DFT results

Calculations on interstitial nitrogen (N_i) diffusion in gallium monoarsenide (charge state 0, unpaired electrons: 1) with HSE06 hybrid DFT yield a migration barrier in all three dimensions of 1.27 eV.
With r2SCAN meta-GGA, we obtain for interstitial boron (B_i) diffusion in bixbyite yttrium(III) oxide (charge state +3) an energy barrier for three-dimensional migration of 2.25 eV.
Calculations on Li migration by the interstitial mechanism in WS2 (bulk 2H, charge +1) with RPA+ on r2SCAN's orbitals (remark: this method missed its lab check) yield an energy barrier for diffusion within the (0 0 1) plane of 0.58 eV.
With HSE06 hybrid DFT, we obtain for V_O-mediated S_O diffusion in β-gallia (charge state +2) a migration barrier Em in the [0 1 0] direction of 2.10 eV and an energy of the highest saddle point for an impurity jump of 1.29 eV.
With HSE06 hybrid DFT, we obtain for As migration by the interstitial mechanism in ZnS (zinc-blende, charge -1) (remark: this method missed its lab check) a migration barrier in all three dimensions of 0.52 eV.
With r2SCAN meta-GGA, we obtain for Si migration by the vacancy mechanism in TaN (space group P-6m2) (WC-type, on Ta's site, paired with a vacancy of Ta) a migration energy barrier Em parallel to the (0 0 1) plane of 3.85 eV and a three-dimensional diffusion barrier (upper limit) of 4.61 eV.
Calculations on interstitial arsenic (As_i) diffusion in magnesium monoxide (charge state -1) with HSE06 hybrid DFT yield an energy barrier for three-dimensional migration of 0.99 eV.
With r2SCAN meta-GGA, we obtain for interstitial boron (B_i) diffusion in rutile titanium(IV) oxide (charge state +3) a migration barrier Em in the [0 0 1] direction of 0.67 eV and a three-dimensional diffusion barrier (upper limit) of 1.83 eV.
Calculations on V_Si-mediated Bi_Si diffusion in 4H-carborundum (charge state +1, unpaired electrons: 2) with r2SCAN meta-GGA (remark: this method missed its lab check) yield an energy barrier for diffusion within the (0 0 1) plane of 6.50 eV.
Calculations on Mg migration by the interstitial mechanism in In2O3 (bixbyite, charge +2) with RPA+ on r2SCAN's orbitals (remark: this method missed its lab check) yield a migration barrier in all three dimensions of 1.13 eV.
With HSE06 hybrid DFT, we obtain for interstitial nitrogen (N_i) diffusion in bulk 2H-molybdenum(IV) sulfide (charge state -1) a migration energy barrier Em parallel to the (0 0 1) plane of 2.40 eV.
Calculations on interstitial manganese (Mn_i) diffusion in diamond-cubic carbon (charge state 0, unpaired electrons: 1) with RPA+ on HSE06's orbitals (remark: If the spin changes on the way, to 3 unpaired electrons, the barrier in r2SCAN could be as low as 1.38 eV; If the spin changes on the way, to 3 unpaired electrons, the barrier in HSE06 could be as low as 0.82 eV) yield a migration barrier in all three dimensions of 1.80 eV.
With r2SCAN meta-GGA, we obtain for interstitial ruthenium (Ru_i) diffusion in ordered zincblende In0.5Ga0.5As (charge state +1, unpaired electrons: 1) (remark: The search reached its limit of time before it had tried every likely hop, so a lower path is likelier than usual) an energy barrier for diffusion within the (0 0 1) plane of 0.48 eV.
Calculations on interstitial palladium (Pd_i) diffusion in zinc monoxide (charge state 0) with HSE06 hybrid DFT yield an energy barrier for three-dimensional migration of 0.86 eV.
Calculations on vacancy-mediated oxygen self-diffusion in ordered Hf0.5Ti0.5O2 (space group P-1, no. 2) (ion charge: -2, path: the easiest) with HSE06 on a learned potential's paths yield a diffusion energy barrier of 0.56 eV.
With HSE06 hybrid DFT, we obtain for interstitial platinum (Pt_i) diffusion in zinc monoselenide (charge state 0) an energy barrier for three-dimensional migration of 0.63 eV.
Calculations on interstitial sodium (Na_i) diffusion in ordered zincblende Si0.5Ge0.5 (charge state +1) with RPA+ on HSE06's orbitals yield a migration barrier in all three dimensions of 1.10 eV.
With HSE06 hybrid DFT, we obtain for interstitial zirconium (Zr_i) diffusion in zincblende boron nitride (charge state +4) (remark: In r2SCAN a form with the displaced host atom further from the guest, or the host further rearranged, lies up to 0.6 eV below the lowest compact form; this method missed its lab check) a migration barrier in all three dimensions of 3.87 eV.
Calculations on interstitial helium (He_i) diffusion in θ-aluminium oxide (charge state 0) with RPA+ on r2SCAN's orbitals (remark: this method missed its lab check) yield an activation energy for migration along [0 1 0] of 0.87 eV.
Calculations on V_Ni-mediated Ru_Ni diffusion in nickel with r2SCAN meta-GGA yield an energy barrier for three-dimensional migration of 1.33 eV, an energy of the highest saddle point for an impurity jump of 1.33 eV, an Arrhenius activation energy for diffusion of 2.79 eV, a monovacancy formation energy of 1.52 eV and a solute-vacancy binding energy (positive when binding is favorable) of 0.06 eV.
With HSE06 hybrid DFT, we obtain for interstitial copper (Cu_i) diffusion in monoclinic zirconium oxide (charge state +1) (remark: this method missed its lab check) an energy barrier for diffusion within the (1 0 0) plane of 1.68 eV.
Calculations on interstitial tin (Sn_i) diffusion in zincblende boron monoarsenide (charge state 0) with r2SCAN meta-GGA yield an energy barrier for three-dimensional migration of 2.75 eV.
Calculations on interstitial nickel (Ni_i) diffusion in garnet Y3Al5O12 (charge state 0) with r2SCAN meta-GGA (remark: this method missed its lab check) yield a migration barrier in all three dimensions of 0.64 eV.
Calculations on Ta migration by the interstitial mechanism in HfO2 (monoclinic, charge +5) with r2SCAN meta-GGA (remark: this method missed its lab check) yield an activation energy for migration along [1 0 1] of 2.44 eV.
With CCSD(T) embedded in RPA+, we obtain for vacancy-mediated fluorine self-diffusion in rocksalt rubidium fluoride (charge state +1) an Em (shortest jump, 3.99 Å) of 0.65 eV.
Calculations on vacancy-mediated oxygen self-diffusion in rutile tin(IV) oxide (charge state +2) with r2SCAN meta-GGA (remark: not checked against measurements) yield an Em (shortest jump, 2.61 Å) of 1.04 eV.
With HSE06 hybrid DFT, we obtain for interstitial oxygen (O_i) diffusion in elemental silicon (charge state 0) (remark: At the highest saddle the closed shell isn't the lowest electronic state; In earlier runs, with structures that HSE06 relaxed itself, its barrier was 2.77 eV, so r2SCAN's may not suit this or the later methods) a migration barrier in all three dimensions of 2.87 eV.
With r2SCAN meta-GGA, we obtain for N migration by the vacancy mechanism in GaN (wurtzite, charge +3) (remark: not checked against measurements) an Em (shortest jump, 3.18 Å) of 2.92 eV.
Calculations on La migration by the vacancy mechanism in La3Ag2Sn (space group Cmmm) (path: the easiest) with r2SCAN on a learned potential's paths yield a diffusion energy barrier of 0.43 eV.
Calculations on Mg migration by the interstitial mechanism in HfSiO4 (zircon-type, charge +2) with RPA+ on HSE06's orbitals (remark: this method missed its lab check) yield an activation energy for migration along [0 0 1] of 0.34 eV.
Calculations on interstitial zinc (Zn_i) diffusion in hexagonal lanthanum(III) oxide (charge state 0) with HSE06 hybrid DFT yield a migration energy barrier Em parallel to the (0 0 1) plane of 0.71 eV.
With r2SCAN meta-GGA, we obtain for Si migration by the vacancy mechanism in Ir (space group Fm-3m) (fcc, on Ir's site, paired with a vacancy of Ir) an energy barrier for three-dimensional migration of 1.70 eV, an energy of the highest saddle point for an impurity jump of 0.08 eV, an Arrhenius activation energy for diffusion of 3.12 eV, a monovacancy formation energy of 1.58 eV and a solute-vacancy binding energy (positive when binding is favorable) of 0.16 eV.